HfZr3Al4N8 (P-3m1, no. 164) | PET-OMat-S (machine-learned potential) | bulk modulus B0: 227 GPa
PdPtAsI (R3m), sheet, 1 layer | PBE+D3(BJ) | DOS near EF (about ±0.2 eV): 0.433 states/eV per atom
SnGeTeSe3, sheet | PET-OMat-S (machine-learned potential) | formation energy per atom: -0.16 eV per atom
TaIrSi2 (Pmn21, no. 31), (100)-oriented surface, 10.3 Å film | PBE | vacuum work function: 4.48 eV
TaMoN (P4/nmm, no. 129), P_N, 1 in 8 | RPBE (remark: doubtful: it includes the strain energy of another functional's geometry) | substitutional energy: 2.89 eV
BN (P-6m2, no. 187), 2D form, 5 layers | LDA | CBM depth below vacuum: 1.81 eV [experimental value: BN (cubic, F-43m): electron affinity = -0.3 eV]
FeBr3 (R-3, no. 148) | HSE06 | magnetic moment: 1.25 μ_B/atom
InGaPAs (R3m, no. 160), Ga_i^×, 28-atom cell, from the pure elements | PET-OMAD-S (machine-learned potential) | E_form: 2.01 eV
ordered Al0.25Ga0.75As (Cm, no. 8) | GFN1-xTB (tight binding) | average volume per atom: 23.4 A^3/atom
Al2PAs (R3m) | LDA | formation energy per atom: -0.53 eV per atom
ordered PbS0.25Se0.75 (R-3m, no. 166) | PBEsol | calculated ε(lowest unoccupied) − ε(highest occupied): 0.171 eV
wurtzite AlN (P63mc) | LDA | calculated largest gap near EF: 4.109 eV | calculated ε(lowest unoccupied) − ε(highest occupied): 4.109 eV [experimental value: band gap = 6.2 eV (2H, direct)]